Calculated properties

## L10 NiFe, (101) surface, thickness t = 10.3 Å
DFT (LDA) results
work function: 5.03 eV